First-principles data

Compound & System & Theory & Remark & Charge state stable throughout the bandgap of 4H-SiC [e] \\
\hline
O vacancy with added 2 H near the interface of SiO2 on the polar faces of 4H-SiC & d = 5.0 Å into a-SiO2 from interface 1, 4H-SiC(0001) Si face / a-SiO2 & hybrid DFT (HSE06) & one site in one model; shallow levels aren't counted & 0.00 \\